DFT results

crystal, space group, case, functional, result, experiment
K2AuCoO4, Pm, "Ni substituting for Co, 1 in 4", WC, calculated gap between filled and empty levels 0.000 eV, -
Ti3Pt2NiSi3(11-20) surface, P3m1, 8.1 Å thick layer, r²SCAN, mean distance to the nearest neighbour 2.392 Å; distance between the film's outermost nuclei 6.306 Å; shortest distance between two atoms 2.272 Å, -
Mg2AgInSe4(010) surface, Cm, 10.6 Å thick layer, HISS, calculated band gap 2.29 eV, -
CsRbHCl, R3m, -, SevenNet-l3i5 (machine-learned potential), volume 36.4 Å³ per atom, -
TiAg8, I4/mmm, -, PET-OMat-S (machine-learned potential), shear modulus (Hill average) 25.48 GPa; Young's modulus (Hill average) 69.84 GPa; elastic constant C11 122.5 GPa; elastic constant C12 64.35 GPa; elastic constant C13 82.58 GPa; elastic constant C33 104.8 GPa, -
K2ThSnSe4, P2/m, "neutral antisite Th on the K sublattice (site 2 of 2), 32 atoms per supercell, pure elements as reference", GGA-PBEsol, formation energy 1.98 eV, -
Mg5Sc4, I4/mmm, "In substituting for Mg (next to 8 Mg and 4 Sc), 5% In", r2SCAN+SOC, density of states within about 0.4 eV of the Fermi level 0.905 states/eV per atom, -
HfTi3Ni4Si4, P-43m, "neutral vacancy on the Ti sublattice, supercell of 24 atoms", GGA-PBEsol, calculated widest gap near the Fermi level 0.312 eV; calculated gap between filled and empty levels 0.000 eV, -
PdAuSnBi, P3m1, -, GGA-PBEsol, lowest optical phonon at the zone centre (negative if imaginary) 69.02 cm⁻¹, -
SrHfO3, P4/mbm, -, SevenNet-0 (machine-learned potential), formation energy -3.42 eV per atom, SrHfO3 (monoclinic): formation enthalpy = -1783.6 kJ/mol (298 K)
YCu11Zn, P-1, "neutral B interstitial, 26-atom cell", r²SCAN, density of states within about 0.4 eV of the Fermi level 0.391 states/eV per atom, -
Ag6GeSO8, I41/amd, "Au substituting for Ag (5-fold site), 1 in 12", r2SCAN0, calculated gap between filled and empty levels 2.084 eV, -